Calculated properties

[r²SCAN] silicon (Fd-3m), ordered O-for-Si substitution (1 per 16 Si sites), neutral Imm2-Si15O under uniaxial tensile stress along [111] (remark: the cell distorts with no load, and only one orientation of that was followed): separation of the neighboring silicon atoms pulled apart most under tensile loading to 12.5% strain = 2.608 Å, separation of the neighboring silicon atoms pulled apart most under tensile loading to 15% strain = 2.689 Å, separation of the neighboring silicon atoms pulled apart most under tensile loading to 17.5% strain = 2.804 Å, separation of the neighboring silicon atoms pulled apart most under tensile loading to 20% strain = 2.941 Å, separation of the neighboring silicon atoms pulled apart most under tensile loading to 22.5% strain = 3.178 Å